Computed values

With r2SCAN+rVV10, we obtain for monoclinic SrCuCrS₃ [P2₁/m, No. 11] a largest spin moment on one atom of 2.884 μB.
Calculations on monoclinic AgCrP₂S₆ [P2/c, No. 13] with DFT-r2SCAN (remark: not the ground state) yield a largest spin moment on one atom of 2.889 μB.
With PBEsol+SOC, we obtain for the zircon-type TmVO₄ (100) surface (3.5 Å film) a largest spin moment on one atom of 1.624 μB and a largest orbital moment on one atom, in size of 2.753 μB.
With PBEsol+U, we obtain for monoclinic GdH₂O₂Cl [P2₁/m, No. 11] a largest spin moment on one atom of 6.854 μB.
With OFR2, we obtain for molybdenum at the chromium position (site 1 of 2) in rhombohedral HfNb₂Cr₂N₅ [R3m, No. 160] (1 in 8) a largest spin moment on one atom of 2.512 μB.
With DFT-HSE06, we obtain for the tetragonal Cu₂InFeSe₄ (100) surface [I4̄2m, No. 121] (11.3 Å film) a largest spin moment on one atom of 3.813 μB.
Calculations on the tetragonal Cs₂ReFBr₅ (100) surface [I4mm, No. 107] (11.2 Å film) with DFT-r2SCAN (remark: not the ground state) yield a largest spin moment on one atom of 1.619 μB.
With HSEsol, we obtain for the monoclinic Ir₂MnTe₆ (010) surface [C2/m, No. 12] (4.0 Å film) a largest spin moment on one atom of 4.441 μB.
With BEEF-vdW, we obtain for CsMnCl3 [R3m] a largest spin moment on one atom of 4.475 μB.
Calculations on rhombohedral KErS₂ [R3̄m, No. 166] with DFT-PBEsol yield a largest spin moment on one atom of 2.788 μB.
With r2SCAN+rVV10, we obtain for ruthenium at the lead position in litharge (PbO) (1 in 16) (remark: doubtful: differences from other cells or methods may come from unequal k-meshes, smearings or other settings) a largest spin moment on one atom of 1.363 μB.
With HSE12, we obtain for monoclinic SrCoGe₂O₆ [C2/c, No. 15] a largest spin moment on one atom of 2.740 μB.
Calculations on Sn substituting for In in Gd3InO6 [Cmc21] (1 in 4) with DFT-PBEsol yield a largest spin moment on one atom of 6.868 μB.
With r2SCAN+D3(BJ)-ATM, we obtain for molybdenum at the vanadium position (site 1 of 2) in tavorite-type LiPVO₄F (16.7% Mo) (remark: doubtful: differences from other cells or methods may come from unequal k-meshes, smearings or other settings) a largest spin moment on one atom of 1.921 μB.
Calculations on monoclinic Co₃In₂O₈ [C2/m, No. 12] with HISS yield a largest spin moment on one atom of 0.233 μB.
With DFT-PBEsol, we obtain for a (001)-cut slab of NiGaO₃ (about 9 Å thick ({0001} on the underlying hexagonal axes), with Al for the outermost Ga) a largest spin moment on one atom of 1.397 μB.
Calculations on the rhombohedral FeCo₄Ni₃ (112̄0) surface [R3m, No. 160] (3.7 Å film) with DFT-PBEsol yield a largest spin moment on one atom of 2.895 μB.
With DFT-HSE06, we obtain for Pd substituting for Y in YNiO3 [Pnma] (1 in 8) (remark: doubtful: the cells may differ in a second way, such as a distortion that only some of them made, so their differences needn't come from the stated change) a largest spin moment on one atom of 1.576 μB.
Calculations on the orthorhombic CdVO₃ (100) surface [Pnma, No. 62] (14.3 Å film) with DFT-HSE06 yield a largest spin moment on one atom of 0.783 μB.
With DFT-r2SCAN, we obtain for monoclinic Ba₂NiB₂O₆ [C2/m, No. 12] a largest spin moment on one atom of 1.728 μB.
Calculations on triclinic NbGa₁₁Se₁₈ [P1, No. 1] with SCAN+rVV10 yield a largest spin moment on one atom of 1.333 μB.
With DFT-r2SCAN, we obtain for cubic Tl₂ReCl₆ [Fm3̄m, No. 225] (remark: not the ground state) a largest spin moment on one atom of 2.038 μB.
Calculations on the (11-20) surface of Cs2FeF6 [P-3m1] (9.1 Å film) with DFT-r2SCAN yield a largest spin moment on one atom of 3.293 μB.
With DFT-PBEsol, we obtain for a neutral Cu interstitial in NiMoF6 [R-3] (32-atom cell) (remark: doubtful: the result may have an error that comes from the set-up or the analysis) a largest spin moment on one atom of 1.511 μB.
With DFT-r2SCAN, we obtain for the (010) surface of TiVO4 [Imm2] (9.4 Å film) a largest spin moment on one atom of 0.984 μB.
With DFT-HSE06, we obtain for Sr3Cr2O8 [R-3m] (remark: doubtful: differences from other cells or methods may come from unequal k-meshes, smearings or other settings) a largest spin moment on one atom of 1.044 μB.
Calculations on TiVCl6 [C2/m] with rVV10 yield a largest spin moment on one atom of 2.087 μB.
With GAM, we obtain for the trigonal SrCoAsO₆ (112̄0) surface [P312, No. 149] (9.7 Å film) a largest spin moment on one atom of 1.249 μB.
With r2SCAN+D3(BJ), we obtain for Ga16BiSe15 [P3m1] (remark: doubtful) a largest spin moment on one atom of 0.099 μB.
With DFT-HSE06, we obtain for Ta substituting for Al in rhombohedral LaAlO3 [R-3c] (1 in 8) (remark: doubtful: differences from other cells or methods may come from unequal k-meshes, smearings or other settings) a largest spin moment on one atom of 1.163 μB.
With DFT-HSE06, we obtain for orthorhombic Ba₂LaRuS₃O₃ [Fmm2, No. 42] a largest spin moment on one atom of 1.698 μB.
With DFT-r2SCAN, we obtain for the monoclinic MnAu₈Cu₂ (001) surface [C2/m, No. 12] (12.1 Å film) (remark: doubtful: the result may have an error that comes from the set-up or the analysis) a largest spin moment on one atom of 4.367 μB.